- Fe3IrSi4 (No. 146): DFT (r2SCAN) theoretical electronic band gap Eg with SOC included 0.00 eV
- K4Y3ThS8 (No. 166): r2SCAN+rVV10 theoretical electronic band gap Eg with SOC included 0.00 eV
- Hf4Nb2Sn3C3 (No. 15): DFT (r2SCAN) theoretical electronic band gap Eg with SOC included 0.00 eV
- Cs2Sn2As2Se (C2/m): r2SCAN+rVV10 theoretical electronic band gap Eg with SOC included 0.00 eV
- Cs3Tl2Br7 (I4/mmm): hybrid DFT (HSE06) theoretical electronic band gap Eg with SOC included 0.00 eV
- Y6Ir5Cu (No. 71): DFT (r2SCAN) theoretical electronic band gap Eg with SOC included 0.00 eV
- CaPdPtGa2 (P4/nmm): DFT (r2SCAN) theoretical electronic band gap Eg with SOC included 0.00 eV
- SrCdTl2 (No. 225): DFT (r2SCAN) theoretical electronic band gap Eg with SOC included 0.00 eV
- Ca3LaPt2 (Pmc21): DFT (r2SCAN) theoretical electronic band gap Eg with SOC included 0.00 eV
- Sr4Ga2Bi5 (P2/m): r2SCAN+rVV10 theoretical electronic band gap Eg with SOC included 0.00 eV
- Ba4Bi3ScO12 (Im-3m): hybrid DFT (HSE06) theoretical electronic band gap Eg with SOC included 0.00 eV
- Zr(IO3)4 (No. 85): hybrid DFT (HSE06) theoretical electronic band gap Eg with SOC included 4.73 eV
- CaPtCuGa2 (No. 129): DFT (r2SCAN) theoretical electronic band gap Eg with SOC included 0.00 eV
- ZrCoAu (No. 63): DFT (r2SCAN) theoretical electronic band gap Eg with SOC included 0.00 eV
- Ca3Sn4Te8 (No. 12): hybrid DFT (HSE06) theoretical electronic band gap Eg with SOC included 0.00 eV
- Ba2CuAuN (No. 123): r2SCAN+rVV10 theoretical electronic band gap Eg with SOC included 0.00 eV